Compound & Theory & Shortest bond from adsorbate C to surface Ir [Å] & Longest C-C bond length within the adsorbate [Å] & Longest C-H bond length within the adsorbate [Å] \\
\hline
Ir(211) with adsorbed CHCCCHCHC & rev-vdW-DF2 & 1.97 & 1.44 & 1.10 \\